Calculated properties

Compound & System & Functional & Remark & Core-level C 1s binding-energy shift (relative to C bonded to 3 H and C in gaseous butanal) [eV] \\
\hline
amorphous SiO2 with 4.1 F per nm² & C atom (in C4H8O; bonded to 3 H and C) of reacted butanal (inserted into a surface Si-O bond), coverage 0.69 per nm² & PBEsol ΔSCF on r2SCAN+rVV10 geometries & not checked against measurements; one small patch, and a learned potential made the glass; the surface is metastable, as it has a lower form; other products may be lower & -0.31 \\